crystal; symmetry; method; result
Cu3VSe4; P-43m; PBE0; computed minimum vertical band gap 2.854 eV
SrHfO₂F₂; R3m, no. 160; SevenNet-l3i5 (machine-learned potential); min. optical phonon freq. at Γ (imag. as negative) 91.32 cm^-1